DFT results

Compound	Symmetry	System	Theory	Elastic constant C33 [GPa]	Elastic constant C44 [GPa]	Poisson's ratio (Hill average)	Longitudinal speed of sound in a polycrystal [km/s]	Transverse speed of sound in a polycrystal [km/s]	Elastic Debye temperature [K]
ZnInPTe	R3m	lattice parameters set to ZnInPSe values	GGA-PBEsol	137.8	18.55	0.374	4.593	2.060	239.7